Calculated properties

1. V2O2F3 (P-1): r²SCAN+U magnetic moment per atom 0.43 μB/atom
2. monoclinic La3Pd4Al2 (C2/m, no. 12): DFT-r2SCAN elastic constant C46 1.4 GPa